Simulation summary

Q: What does r2SCAN+rVV10//rev-vdW-DF2 give for CH₂N adspecies on the Si termination of Mo₃Si(110) (remark: the same calculation in rev-vdW-DF2 missed its lab check)?
A: The reaction energy to form it from the gases CH₄, NH₃ and H₂ is 1.26 eV.

Task: estimate the rev-vdW-DF2//r2SCAN+rVV10 result for the reaction [C6H6N]* + MoO2Br2 → Br* + [C6H6N]MoO2Br at a full inhibitor layer of aniline (bound by aniline + OH* → C6H6N* + H2O; 4.5 per nm²) on amorphous Al₂O₃ with 7.2×10¹⁴ OH/cm² (1.11 nm² surface unit cell) (remark: not checked against measurements; from a constrained structure, not a true saddle; one patch of a glass that a learned potential made; the slab has a lower form; the top may be a constrained point on the way into the layer).
Answer: TS energy relative to separated reactants 1.37 eV